Within RPBE, one adsorbed Fe atom on an Ni(100) substrate is found to have a shortest adatom–Ni bond length at the saddle point of the hop with the lowest activation energy of 2.21 angstrom, a saddle-point height over the outermost atom of the clean surface, lowest-energy hopping path of 1.70 angstrom, a Bader charge at the transition state of the lowest-barrier hop of 0.34 e and an adatom local spin magnetic moment, magnitude, by Hirshfeld analysis at the saddle of the minimum-barrier hop of 3.41 μ_B.